First-principles data

DFT (PBEsol) run on polar orthorhombic (Pca21) Hf₀.₅Zr₀.₅O₂ with La on 6.25% of the cation sites and compensating vacancies on 1.56% of the O sites, ε_biax = +1%, (111) film, one Hf₁₅Zr₁₅La₂O₆₃ SQS, monodomain, axes: 1 long, 3 along P (P = 0 in fluorite) (remark: not checked against measurements) finished: elastic constant C11 = 315 GPa, elastic constant C22 = 346 GPa, elastic constant C33 = 347 GPa, elastic constant C23 = 116 GPa, elastic constant C13 = 97 GPa, elastic constant C12 = 120 GPa
r2SCAN+rVV10 run on Ta/N co-substituted polar orthorhombic Hf₀.₅Zr₀.₅O₂, Ta at 3.12% of the cation sublattice and N at 1.56% of the anion sublattice, zero stress, single Zr₁₆Hf₁₅TaO₆₃N SQS, single domain, axis 1 ∥ long axis, axis 3 ∥ P (fluorite reference) (remark: not checked against measurements) finished: elastic constant C11 = 392 GPa, elastic constant C22 = 406 GPa, elastic constant C33 = 396 GPa, elastic constant C23 = 132 GPa, elastic constant C13 = 115 GPa, elastic constant C12 = 151 GPa
DFT (PBEsol) run on wurtzite GaN:Sc with 16.7% cation substitution and Sc columns running along the c axis, monodomain state, Ga₄₀Sc₈N₄₈ cell at its equilibrium lattice parameters (remark: not checked against measurements) finished: elastic constant C11 = 302 GPa, elastic constant C12 = 136 GPa, elastic constant C13 = 108 GPa, elastic constant C33 = 303 GPa, elastic constant C44 = 81 GPa
DFT (PBEsol) run on wurtzite GaN with Hf on 12.5% of the cation sites and compensating vacancies on 4.17% of the cation sites, stress-free, one quasi-random Ga40Hf6N48 cell, single domain (remark: not checked against measurements) finished: elastic constant C11 = 288 GPa, elastic constant C12 = 125 GPa, elastic constant C13 = 98 GPa, elastic constant C33 = 275 GPa, elastic constant C44 = 78 GPa
DFT (r2SCAN) run on wurtzite Al0.75Sc0.25N with Hf on 6.25% of the cation sites and compensating vacancies on 2.08% of the cation sites, (0001) film at +1% biaxial strain, one quasi-random Al32Sc12Hf3N48 cell, single domain (remark: not checked against measurements) finished: elastic constant C11 = 296 GPa, elastic constant C12 = 142 GPa, elastic constant C13 = 123 GPa, elastic constant C33 = 202 GPa, elastic constant C44 = 113 GPa
DFT-LDA run on wurtzite-type AlN with zinc substituted on 16.7% and silicon on 16.7% of the cation sites, single-domain (0001) epitaxial film, -1% biaxial strain, alloy modeled by one Al₃₂Zn₈Si₈N₄₈ SQS (remark: not checked against measurements) finished: elastic constant C11 = 397 GPa, elastic constant C12 = 156 GPa, elastic constant C13 = 115 GPa, elastic constant C33 = 410 GPa, elastic constant C44 = 102 GPa
r2SCAN+rVV10 run on Yb-doped wurtzite AlN with Yb on 25% of cation sites, unstressed single-domain crystal, disorder represented by a single Al₃₆Yb₁₂N₄₈ quasirandom cell (remark: not checked against measurements) finished: elastic constant C11 = 303 GPa, elastic constant C12 = 140 GPa, elastic constant C13 = 124 GPa, elastic constant C33 = 261 GPa, elastic constant C44 = 94 GPa
DFT (r2SCAN) run on polar orthorhombic (Pca21) HfO2 with Zr on 75% of the cation sites, with the dopants filling adjacent cation planes in turn, normal to the polar phase's c axis, stress-free, Zr24Hf8O64 cell, single domain, axis 1 the long one and 3 along the polarization as counted from fluorite (remark: not checked against measurements) finished: elastic constant C11 = 365 GPa, elastic constant C22 = 396 GPa, elastic constant C33 = 388 GPa, elastic constant C23 = 128 GPa, elastic constant C13 = 105 GPa, elastic constant C12 = 140 GPa